Computed values

With DFT (r2SCAN), we obtain for Ba3Ga2Si3 in #63 a perceptual lightness L* of 74, a CIELAB red-green coordinate a* of -1, a color parameter b* of -2 and a CIE 1976 a,b chroma of 2.
With DFT (r2SCAN), we obtain for Ti5NbPt2 in P-4m2 a perceptual lightness L* of 84, a CIELAB red-green coordinate a* of -2, a color parameter b* of 7 and a CIE 1976 a,b chroma of 7.
With DFT (r2SCAN), we obtain for BaNi5Sb2 in Immm a perceptual lightness L* of 75, a CIELAB red-green coordinate a* of 4, a color parameter b* of 8 and a CIE 1976 a,b chroma of 9.
With DFT (r2SCAN), we obtain for Ni5Ga2Ge in #139 a perceptual lightness L* of 81, a CIELAB red-green coordinate a* of 0.00, a color parameter b* of 11 and a CIE 1976 a,b chroma of 11.